DFT results

Task: estimate the optPBE-vdW result for a neutral Sc-on-Ru antisite defect in Sc₂Ru₃Co (R3̄m, #166) (24-atom cell).
Answer: electronic density of states near the Fermi level (within about 0.4 eV) 1.018 states/eV per atom, DOS spin polarization near EF -12.58 %, total spin moment per cell 2.118 μB and maximum local spin moment 0.669 μB